Simulation summary

At the r2SCAN+rVV10 level, wurtzite GaN with 16.7% Sc on the cation sublattice ((0001) film, biaxial strain ε = -2%, one quasi-random cation arrangement in a Ga₄₀Sc₈N₄₈ cell) (remark: not checked against measurements) shows a lattice constant a of 3.170 Å and a lattice constant c of 5.272 Å.
At the LDA level, Al/Sb co-substituted rutile TiO₂ (2 Al and 2 Sb per 8 f.u., each replacing one Ti) (lowest arrangement found, stress-free, space group Cmmm, the ideal rutile cell's axes a ≤ b) (remark: not checked against measurements) shows a lattice constant a of 4.545 Å, a lattice constant b of 4.545 Å, a lattice constant c of 2.939 Å, a volume per formula unit of 30.35 Å³ and a largest deviation of a cell angle from 90° of 0.1 degrees.
At the r2SCAN level, Hf₅Sn₄ (space group P6₃/mcm) shows a lattice constant a of 8.732 Å and a lattice constant c of 5.884 Å.
At the r2SCAN level, W (space group Im-3m) (under a constant hydrostatic pressure of 8 GPa) shows a lattice constant a of 3.142 Å. Measurements on W (bcc, Im-3m) at ambient pressure find a = 3.17 Å (298 K).
At the LDA level, layered hexagonal (held flat) AlN with In on 16.7% of the cation sites (stress-free, one quasi-random Al40In8N48 cell) (remark: not checked against measurements) shows a lattice constant a of 3.340 Å and a lattice constant c of 4.292 Å.
At the LDA level, layered hexagonal phase of AlN with an ytterbium cation fraction of 16.7%, constrained to stay flat (zero pressure, one Al₄₀Yb₈N₄₈ SQS) (remark: not checked against measurements) shows a lattice constant a of 3.372 Å and a lattice constant c of 4.279 Å.
According to r2SCAN+rVV10, NaCl-type Ga₀.₇₅Sc₀.₂₅N with B substituting 12.5% of the cations (zero pressure, one Ga₃₀Sc₁₂B₆N₄₈ SQS) (remark: not checked against measurements) has a lattice constant a of 4.311 Å.
According to r2SCAN, wurtzite GaN with 25% Zn and 8.33% W on the cation sublattice (zero pressure, one Ga₃₂Zn₁₂W₄N₄₈ SQS) (remark: not checked against measurements) has a lattice constant a of 3.230 Å and a lattice constant c of 5.236 Å.
According to PBEsol, B1-phase ZnO with Li occupying 8.33% and Ga occupying 8.33% of cation sites (zero pressure, one Zn₄₀Li₄Ga₄O₄₈ SQS) (remark: not checked against measurements) has a lattice constant a of 4.247 Å.
According to r2SCAN+rVV10, layered hexagonal (held flat) Al0.75Sc0.25N with Y on 8.33% of the cation sites (clamped to the wurtzite phase's (0001) plane at -2% biaxial strain, one quasi-random Al32Sc12Y4N48 cell) (remark: not checked against measurements) has a lattice constant a of 3.218 Å and a lattice constant c of 4.691 Å.
At the r2SCAN+rVV10 level, sphalerite-structure AlN:(Zn,Ti) with 16.7 at.% Zn and 16.7 at.% Ti relative to all cations (zero pressure, one Al₃₂Zn₈Ti₈N₄₈ SQS) (remark: not checked against measurements) shows a lattice constant a of 4.435 Å.
At the r2SCAN level, a random bcc W0.5Mo0.5 alloy shows a lattice constant a of 3.160 Å, a mean Mo-Mo bond length of 2.735 Å, a mean Mo-W bond length of 2.736 Å and a mean W-W bond length of 2.739 Å.
According to r2SCAN, layered hexagonal phase of GaN with a scandium cation fraction of 8.33%, constrained to stay flat (wz (0001) in-plane lattice, ε_∥ = -1%, 1 SQS, Ga₄₄Sc₄N₄₈) (remark: not checked against measurements) has a lattice constant a of 3.180 Å and a lattice constant c of 5.245 Å.
According to r2SCAN, wurtzite AlN with 8.33% Lu on the cation sublattice ((0001) film, biaxial strain ε = -3%, one quasi-random cation arrangement in an Al₄₄Lu₄N₄₈ cell) (remark: not checked against measurements) has a lattice constant a of 3.066 Å and a lattice constant c of 5.117 Å.
At the r2SCAN level, polar orthorhombic (Pca21) Hf₀.₅Zr₀.₅O₂ with Sc on 6.25% of the cation sites and compensating vacancies on 1.56% of the O sites ((001) film, biaxial strain ε = +1%, one quasi-random cation arrangement in a Hf₁₅Zr₁₅Sc₂O₆₃ cell) (remark: not checked against measurements) shows a lattice constant a of 5.309 Å, a lattice constant b of 5.101 Å and a lattice constant c of 5.059 Å.
According to LDA, rutile TiO2 ((100) film at +0.5% biaxial strain, space group Pnnm, the ideal rutile cell's axes) (remark: not checked against measurements) has a lattice constant a of 4.521 Å, a lattice constant b of 4.574 Å, a lattice constant c of 2.934 Å and a volume per formula unit of 30.34 Å³.